Relaxed structures from a DFT study of CH2CHCHCH2 adsorbed on Hf/N-terminated HfN(100)

They can include metastable forms and reference structures, such as a clean host or a free molecule. Learned potentials proposed many of the starting structures, and made any amorphous part.

A slab (C4H6Hf40N40), relaxed in rev-vdW-DF2 with the first 40 atoms held:
90
Lattice="10.1277 0 0 0 10.1277 0 0 0 22.5" pbc="T T F"
N 0.01 0 6
Hf 5.074 0 6
N 3.048 1.013 6
Hf 8.112 1.013 6
Hf 1.023 2.026 6
N 6.087 2.026 6
Hf 4.061 3.038 6
N 9.125 3.038 6
N 2.035 4.051 6
Hf 7.099 4.051 6
Hf 0.01 5.064 6
N 5.074 5.064 6
Hf 3.048 6.077 6
N 8.112 6.077 6
N 1.023 7.089 6
Hf 6.087 7.089 6
N 4.061 8.102 6
Hf 9.125 8.102 6
Hf 2.035 9.115 6
N 7.099 9.115 6
Hf 0.01 0 8.265
N 5.074 0 8.265
Hf 3.048 1.013 8.265
N 8.112 1.013 8.265
N 1.023 2.026 8.265
Hf 6.087 2.026 8.265
N 4.061 3.038 8.265
Hf 9.125 3.038 8.265
Hf 2.035 4.051 8.265
N 7.099 4.051 8.265
N 0.01 5.064 8.265
Hf 5.074 5.064 8.265
N 3.048 6.077 8.265
Hf 8.112 6.077 8.265
Hf 1.023 7.089 8.265
N 6.087 7.089 8.265
Hf 4.061 8.102 8.265
N 9.125 8.102 8.265
N 2.035 9.115 8.265
Hf 7.099 9.115 8.265
Hf 8.13 1.038 10.526
Hf 1.006 2.034 10.533
Hf 4.069 3.059 10.528
Hf 7.105 4.062 10.512
Hf 10.116 5.048 10.529
Hf 3.067 6.067 10.529
Hf 6.085 7.057 10.527
Hf 9.119 8.092 10.533
Hf 2.031 9.118 10.531
Hf 5.069 10.124 10.524
N 0.006 0 10.557
N 3.046 1.023 10.56
N 6.091 2.028 10.56
N 9.121 3.044 10.575
N 2.031 4.054 10.566
N 5.079 5.06 10.574
N 8.111 6.074 10.576
N 1.024 7.078 10.565
N 4.065 8.097 10.556
N 7.097 9.114 10.566
Hf 3.05 1.006 12.706
Hf 6.08 2.016 12.699
Hf 2.041 4.05 12.714
N 7.086 4.027 12.694
Hf 1.02 7.098 12.707
Hf 4.055 8.108 12.709
Hf 7.098 9.116 12.705
Hf 0.011 10.125 12.714
N 8.107 1.016 12.836
N 1.017 2.031 12.849
N 4.061 3.035 12.839
N 0.036 5.066 12.796
N 3.055 6.075 12.845
Hf 8.111 6.074 12.813
N 6.076 7.107 12.793
Hf 9.109 3.053 12.939
Hf 5.096 5.061 12.936
N 9.121 8.1 12.867
N 2.033 9.117 12.859
N 5.074 10.125 12.851
C 8.657 3.543 15.194
C 5.738 4.989 15.197
C 8.322 4.98 15.302
C 7.082 5.593 15.307
H 7.826 2.899 15.535
H 5.727 3.936 15.533
H 9.174 5.65 15.491
H 7.097 6.677 15.492
H 9.545 3.304 15.805
H 5.006 5.549 15.803

A slab (C4H6Hf40N40), relaxed in rev-vdW-DF2 with the first 40 atoms held:
90
Lattice="10.1277 0 0 0 10.1277 0 0 0 22.5" pbc="T T F"
N 0.01 0 6
Hf 5.074 0 6
N 3.048 1.013 6
Hf 8.112 1.013 6
Hf 1.023 2.026 6
N 6.087 2.026 6
Hf 4.061 3.038 6
N 9.125 3.038 6
N 2.035 4.051 6
Hf 7.099 4.051 6
Hf 0.01 5.064 6
N 5.074 5.064 6
Hf 3.048 6.077 6
N 8.112 6.077 6
N 1.023 7.089 6
Hf 6.087 7.089 6
N 4.061 8.102 6
Hf 9.125 8.102 6
Hf 2.035 9.115 6
N 7.099 9.115 6
Hf 0.01 0 8.265
N 5.074 0 8.265
Hf 3.048 1.013 8.265
N 8.112 1.013 8.265
N 1.023 2.026 8.265
Hf 6.087 2.026 8.265
N 4.061 3.038 8.265
Hf 9.125 3.038 8.265
Hf 2.035 4.051 8.265
N 7.099 4.051 8.265
N 0.01 5.064 8.265
Hf 5.074 5.064 8.265
N 3.048 6.077 8.265
Hf 8.112 6.077 8.265
Hf 1.023 7.089 8.265
N 6.087 7.089 8.265
Hf 4.061 8.102 8.265
N 9.125 8.102 8.265
N 2.035 9.115 8.265
Hf 7.099 9.115 8.265
Hf 8.105 1.012 10.535
Hf 1.034 2.015 10.53
Hf 4.049 3.018 10.521
Hf 7.099 4.046 10.529
Hf 0.013 5.061 10.532
Hf 3.054 6.095 10.528
Hf 6.07 7.104 10.52
Hf 9.124 8.105 10.532
Hf 2.059 9.122 10.532
Hf 5.043 10.117 10.503
N 3.047 1.011 10.58
N 6.077 2.019 10.581
N 9.126 3.033 10.558
N 2.04 4.052 10.56
N 5.072 5.058 10.566
N 8.104 6.081 10.559
N 1.026 7.097 10.562
N 4.062 8.103 10.579
N 7.09 9.117 10.581
N 0.013 10.126 10.568
Hf 9.113 3.04 12.713
Hf 2.025 4.054 12.707
Hf 5.078 5.055 12.707
Hf 8.115 6.078 12.709
Hf 1.016 7.085 12.713
N 5.052 10.119 12.659
Hf 10.124 10.125 12.717
Hf 6.083 2.001 12.752
N 4.062 3.055 12.793
N 3.049 6.076 12.85
N 6.097 7.075 12.793
N 2.028 9.116 12.834
Hf 7.081 9.129 12.752
Hf 3.056 1.022 12.91
N 8.106 1.01 12.855
N 1.022 2.025 12.851
N 7.091 4.049 12.857
N 0.007 5.06 12.86
Hf 4.075 8.098 12.908
N 9.12 8.101 12.857
C 3.668 1.092 15.202
C 4.604 8.409 15.201
C 5.072 0.725 15.447
C 5.507 9.544 15.446
H 3.435 2.107 15.562
H 5.024 7.457 15.562
H 2.966 0.376 15.672
H 5.789 1.514 15.725
H 3.612 8.562 15.668
H 6.554 9.342 15.724

A slab (C4H6Hf40N40), relaxed in rev-vdW-DF2 with the first 40 atoms held:
90
Lattice="10.1277 0 0 0 10.1277 0 0 0 22.5" pbc="T T F"
N 0.01 0 6
Hf 5.074 0 6
N 3.048 1.013 6
Hf 8.112 1.013 6
Hf 1.023 2.026 6
N 6.087 2.026 6
Hf 4.061 3.038 6
N 9.125 3.038 6
N 2.035 4.051 6
Hf 7.099 4.051 6
Hf 0.01 5.064 6
N 5.074 5.064 6
Hf 3.048 6.077 6
N 8.112 6.077 6
N 1.023 7.089 6
Hf 6.087 7.089 6
N 4.061 8.102 6
Hf 9.125 8.102 6
Hf 2.035 9.115 6
N 7.099 9.115 6
Hf 0.01 0 8.265
N 5.074 0 8.265
Hf 3.048 1.013 8.265
N 8.112 1.013 8.265
N 1.023 2.026 8.265
Hf 6.087 2.026 8.265
N 4.061 3.038 8.265
Hf 9.125 3.038 8.265
Hf 2.035 4.051 8.265
N 7.099 4.051 8.265
N 0.01 5.064 8.265
Hf 5.074 5.064 8.265
N 3.048 6.077 8.265
Hf 8.112 6.077 8.265
Hf 1.023 7.089 8.265
N 6.087 7.089 8.265
Hf 4.061 8.102 8.265
N 9.125 8.102 8.265
N 2.035 9.115 8.265
Hf 7.099 9.115 8.265
Hf 8.117 1.024 10.523
Hf 1.023 2.015 10.532
N 9.121 3.04 10.546
Hf 4.074 3.055 10.527
Hf 7.085 4.069 10.531
Hf 0.009 5.051 10.529
Hf 3.08 6.092 10.522
Hf 6.051 7.083 10.531
Hf 9.123 8.098 10.517
Hf 2.061 9.095 10.515
Hf 5.063 10.102 10.515
N 3.053 1.011 10.586
N 6.083 2.02 10.564
N 2.044 4.054 10.569
N 5.072 5.064 10.581
N 8.102 6.084 10.562
N 1.03 7.082 10.566
N 4.061 8.102 10.618
N 7.096 9.11 10.564
N 0.02 10.115 10.556
Hf 0.005 0.003 12.703
Hf 3.056 0.981 12.742
Hf 6.098 2.031 12.704
Hf 9.132 3.033 12.704
Hf 2.03 4.031 12.711
Hf 8.124 6.069 12.709
Hf 1.016 7.077 12.703
Hf 7.117 9.123 12.699
N 5.122 0.024 12.759
N 4.061 3.024 12.822
N 7.098 4.055 12.845
N 3.022 6.058 12.756
N 6.115 7.098 12.788
N 9.124 8.1 12.845
N 1.993 9.097 12.76
N 8.113 1.015 12.855
N 1.031 2.013 12.863
N 0.016 5.058 12.861
Hf 5.061 5.077 12.913
Hf 4.04 8.152 13.043
C 3.73 9.063 15.22
C 4.703 5.3 15.261
C 4.685 6.749 15.363
H 5.675 7.227 15.396
C 3.607 7.626 15.416
H 2.601 7.193 15.508
H 2.863 9.656 15.538
H 3.762 4.809 15.555
H 4.682 9.501 15.556
H 5.552 4.834 15.785
